Simulation summary

Formula; Space group; System; Functional; Remark; Result
B20 nickel monosilicide; -; -; r2SCAN meta-GGA; doubtful: the average over energy may be far from the value at the Fermi level itself, and can even change the other way; density of states within about 0.4 eV of the Fermi level 0.347 states/eV per atom
NbSi2C3; I-4m2; -; revTPSS; doubtful; density of states within about 0.4 eV of the Fermi level 0.370 states/eV per atom
Hf2ZrTaO8; Amm2; -; GGA-PBE; doubtful; density of states within about 0.4 eV of the Fermi level 0.324 states/eV per atom
InAl5; C2/m; V_Al[0] (site 1 of 3), cell size N_atoms = 36; revTPSS; -; density of states within about 0.4 eV of the Fermi level 0.430 states/eV per atom
TiNbO4; Cmmm; -; LAK; doubtful; density of states within about 0.4 eV of the Fermi level 0.454 states/eV per atom
HfZrCN; P3m1; W_Zr, dopant: W, 25%; GGA-PBE; -; density of states within about 0.4 eV of the Fermi level 0.265 states/eV per atom
alpha-zirconium; P63/mmc; -; DFT-LDA; -; density of states within about 0.4 eV of the Fermi level 1.228 states/eV per atom
Hf3C2N; I4/mmm; -; GGA-PBEsol; -; density of states within about 0.4 eV of the Fermi level 0.200 states/eV per atom
Co3NiSi8; Pm-3m; Ga_Si, sublattice concentration 1/16; DFT-LDA; -; density of states within about 0.4 eV of the Fermi level 0.332 states/eV per atom
Ta4CrW3N8; P3m1; -; MS2; -; "density of states within about 0.4 eV of the Fermi level 0.250 states/eV per atom; spin polarisation near the Fermi level 16.43 %; largest spin moment on one atom 2.498 μB"
Cu2AlSn; P-6m2; Cu_Sn[0], cell size N_atoms = 32; GGA-PBEsol; -; density of states within about 0.4 eV of the Fermi level 0.372 states/eV per atom
VGe3; Pm-3n; Si_Ge, dopant: Si, 8.33%; GGA-PBEsol; -; "density of states within about 0.4 eV of the Fermi level 0.644 states/eV per atom; spin polarisation near the Fermi level -19.01 %; net spin moment of the cell 5.987 μB; largest spin moment on one atom 1.277 μB"
Si3GeSn2; P3m1; Bi substituting for Sn (site 1 of 2), 25% Bi; GGA-PBEsol; -; density of states within about 0.4 eV of the Fermi level 0.254 states/eV per atom
orthorhombic nickel germanide(010) slab; Pnma; 3.5 Å thick film; DFT-LDA; -; density of states within about 0.4 eV of the Fermi level 0.678 states/eV per atom
CuZnAl4; I422; -; RPBE; -; density of states within about 0.4 eV of the Fermi level 0.272 states/eV per atom
Ga2NAs; R3m; -; GGA-PBEsol; -; density of states within about 0.4 eV of the Fermi level 0.137 states/eV per atom
LiSr4Mg; I422; In substituting for Li, 1 in 4; GGA-PBEsol; -; density of states within about 0.4 eV of the Fermi level 1.130 states/eV per atom
HfZrNbN3; I4mm; V_Nb[0], cell size N_atoms = 30; r2SCAN meta-GGA; doubtful; density of states within about 0.4 eV of the Fermi level 0.246 states/eV per atom
Fe3Co4Ni5; Pmmm; -; LDA (VWN); -; "density of states within about 0.4 eV of the Fermi level 0.973 states/eV per atom; spin polarisation near the Fermi level -47.62 %; largest spin moment on one atom 2.704 μB"
ordered Hf0.5Zr0.5TaSi2; Pmm2; V_Hf[0], cell size N_atoms = 32; r2SCAN meta-GGA; -; density of states within about 0.4 eV of the Fermi level 0.495 states/eV per atom
AgGa2; P4/mmm; -; GGA-PBE; -; density of states within about 0.4 eV of the Fermi level 0.336 states/eV per atom
IrCo2Ga3; P4/mmm; V_Ir[0], cell size N_atoms = 24; r2SCAN meta-GGA; -; "density of states within about 0.4 eV of the Fermi level 0.380 states/eV per atom; spin polarisation near the Fermi level 14.75 %; net spin moment of the cell 4.275 μB; largest spin moment on one atom 0.770 μB"
TaWS4; P-6m2; Nb_W, sublattice concentration 1/4; GGA-PBE; -; density of states within about 0.4 eV of the Fermi level 0.440 states/eV per atom
Ge4ZrNbTi2O16; I222; -; r2SCAN meta-GGA; doubtful; "density of states within about 0.4 eV of the Fermi level 0.153 states/eV per atom; spin polarisation near the Fermi level 67.42 %"